First-principles data

| Crystal | Space group | Method | Cohesive energy correction ΔE_coh from diffusion quantum Monte Carlo [eV atom⁻¹] |
|---|---|---|---|
| cristobalite-type BPO4 | I-4 | diffusion Monte Carlo on cohesion (with LDA's fixed nodes, against r2SCAN) | -0.02 |